DFT results

crystal; system; theory; remark; thermochemical threshold Eth(0 K) [eV]
ion-pair production in the gas phase (e + Sn(NH₂)₂ → Sn(NH₂)⁺ + NH₂⁻ + e); -; CCSD(T)//ωB97X-D3(BJ); not checked against measurements; 9.12
gas-phase dissociative ionization e⁻ + Ta(NtBu)(NMe2) → Ta(NtBu) + NMe2⁺ + 2 e⁻; -; r2SCAN-D4//ωB97X-D3(BJ); "not checked against measurements; a ground state's spin is unsure; the ion is taken intact, though it has a lower isomer"; 12.36
appearance of F⁺ from gaseous CrOF₂ under electron impact (co-products: CrOF + 2 e⁻); -; PBE0-D3(BJ)//ωB97X-D3(BJ); not checked against measurements; 22.22
ion-pair production in the gas phase (e + SnCl₂(OH) → SnCl₂⁺ + OH⁻ + e); -; CCSD(T)//ωB97X-D3(BJ); not checked against measurements; 10.07
neutral loss of NH₂ on electron ionization of gaseous NbO(NH₂)₃ (products: NbO(NH₂)₂⁺ + NH₂ + 2 e⁻); -; PBE0-D3(BJ)//ωB97X-D3(BJ); "not checked against measurements; a structure keeps a stray imaginary mode"; 10.92
the gas-phase dissociative electron attachment e⁻ + P(NH2) → P⁻ + NH2; -; B2GP-PLYP-D3(BJ)//ωB97X-D3(BJ); "not checked against measurements; a ground state's spin is unsure"; 2.41
gas-phase ion-pair formation e⁻ + InMePh → InMe⁺ + Ph⁻ + e⁻; -; ωB97M-V//ωB97X-D3(BJ); not checked against measurements; 7.84
reaction TaClBr₄(g) + e⁻ → TaBr₄(g) + Cl⁻(g); -; PBE0-D3(BJ)//ωB97X-D3(BJ); not checked against measurements; 0.02
Cl-atom loss on electron ionization of gaseous SnF₃Cl (products: SnF₃⁺ + Cl + 2 e⁻); -; CCSD(T)//ωB97X-D3(BJ); not checked against measurements; 13.72
gas-phase dissociative electron attachment e⁻ + IrCp(CO)(PH3) → Ir(CO)(PH3) + Cp⁻; -; B2GP-PLYP-D3(BJ)//ωB97X-D3(BJ); not checked against measurements; 2.34
gas-phase ion-pair formation e⁻ + Hnacnac → CH3NHC(CH2)CHC(CH3)NCH3⁺ (rearranged) + H⁻ + e⁻; parent molecule: N,N'-dimethyl-2,4-pentanediimine (enamine); B2GP-PLYP-D3(BJ)//ωB97X-D3(BJ); not checked against measurements; 9.85
reaction ZrF₃(NH₂)(g) + e⁻ → ZrF₃(g) + NH₂⁻(g); -; B2GP-PLYP-D3(BJ)//ωB97X-D3(BJ); not checked against measurements; 3.71
Cl-atom loss on electron ionization of gaseous MoCl₃Br (products: MoCl₂Br⁺ + Cl + 2 e⁻); -; ωB97M-V//ωB97X-D3(BJ); not checked against measurements; 12.32
appearance of I⁺ from gaseous ReI₃ under electron impact (co-products: ReI₂ + 2 e⁻); -; B2GP-PLYP-D3(BJ)//ωB97X-D3(BJ); "not checked against measurements; includes a large, rough spin-orbit shift"; 12.64
the gas-phase dissociative ionization e⁻ + GaF(OH)2 → GaF(OH) + OH⁺ + 2 e⁻; -; PBE0-D3(BJ)//ωB97X-D3(BJ); not checked against measurements; 17.08
F-atom loss on electron ionization of gaseous ZnFI (products: ZnI⁺ + F + 2 e⁻); -; r2SCAN-D4//ωB97X-D3(BJ); not checked against measurements; 13.55
electron-induced dipolar dissociation of gaseous TaCl₃(OH) into Cl⁻ and TaCl₂(OH)⁺; -; PBE0-D3(BJ)//ωB97X-D3(BJ); not checked against measurements; 7.92
gas-phase dissociative ionization e⁻ + RhCp(CO)(NMe3) → RhCp(CO) + NMe3⁺ + 2 e⁻; -; r2SCAN-D4//ωB97X-D3(BJ); "not checked against measurements; a ground state's spin is unsure"; 8.97
appearance of O⁺ from gaseous Mo(O)H₂ under electron impact (co-products: MoH₂ + 2 e⁻); -; PBE0-D3(BJ)//ωB97X-D3(BJ); not checked against measurements; 19.99
gas-phase dissociative ionization e⁻ + TaPhF4 → TaPhF3 + F⁺ + 2 e⁻; -; B2GP-PLYP-D3(BJ)//ωB97X-D3(BJ); not checked against measurements; 23.57
gas-phase dissociative electron attachment e⁻ + ZnHEt → ZnEt + H⁻; -; CCSD(T)//ωB97X-D3(BJ); not checked against measurements; 2.62
gas-phase dissociative ionization e⁻ + MoCp2F → MoCpF⁺ + Cp + 2 e⁻; -; PBE0-D3(BJ)//ωB97X-D3(BJ); not checked against measurements; 9.87
gas-phase dissociative ionization e⁻ + Ru(acac)2(CO) → Ru(acac)(CO)⁺ + acac + 2 e⁻; acac: acetylacetonato; ωB97M-V//ωB97X-D3(BJ); not checked against measurements; 10.82
gas-phase dissociative ionization e⁻ + InMe2(NiPr2) → InMe(NiPr2)⁺ + CH3 + 2 e⁻; -; PBE0-D3(BJ)//ωB97X-D3(BJ); not checked against measurements; 8.11
the gas-phase dissociative ionization e⁻ + Te(OH)(OMe) → Te(OMe)⁺ + OH + 2 e⁻; -; ωB97M-V//ωB97X-D3(BJ); not checked against measurements; 11.17
gas-phase dissociative ionization e⁻ + Mo(EtCp)(NO) → Mo(EtCp)⁺ (rearranged) + NO + 2 e⁻; -; PBE0-D3(BJ)//ωB97X-D3(BJ); "not checked against measurements; a ground state's spin is unsure"; 9.15
appearance of Br⁺ from gaseous TiBr₂ under electron impact (co-products: TiBr + 2 e⁻); -; PBE0-D3(BJ)//ωB97X-D3(BJ); not checked against measurements; 16.06
the gas-phase dissociative electron attachment e⁻ + FeI2(CO)2 → FeI2(CO)⁻ + CO; -; B2GP-PLYP-D3(BJ)//ωB97X-D3(BJ); "not checked against measurements; a ground state's spin is unsure; spin-contaminated"; -2.43
gas-phase dissociative ionization e⁻ + MoCpCl(CO) → MoCp(CO) + Cl⁺ + 2 e⁻; -; ωB97M-V//ωB97X-D3(BJ); "not checked against measurements; a ground state's spin is unsure"; 17.52
gas-phase dissociative ionization e⁻ + SnCl3(OtBu) → SnCl3 + OtBu⁺ (rearranged) + 2 e⁻; -; PBE0-D3(BJ)//ωB97X-D3(BJ); not checked against measurements; 8.90
gas-phase dissociative ionization e⁻ + SiH3(OEt) → SiH3 + OEt⁺ (rearranged) + 2 e⁻; -; ωB97M-V//ωB97X-D3(BJ); not checked against measurements; 10.95
reaction OsOF₄(g) + e⁻ → OsOF₃(g) + F⁻(g); -; ωB97M-V//ωB97X-D3(BJ); not checked against measurements; 0.32